[r2SCAN] InAl5P6 (C222): calculated bandgap = 1.9 eV
[HSE06] Hf3Fe4Sn (R-3m): calculated bandgap = 1.4 eV
[DD-r²SCANH] Ag2LaYS4 (I-4m2): calculated bandgap = 1.5 eV
[PBEsol+SOC] BaScO6I (P312): calculated bandgap = 2.4 eV